According to WC, Sc2Pt4ZnCd [Cmmm, orthorhombic] (remark: doubtful: it includes the strain energy of another functional's geometry) has a mixing enthalpy with respect to I4/mmm ScPt2Zn and I4/mmm ScPt2Cd of 8.199 meV/atom.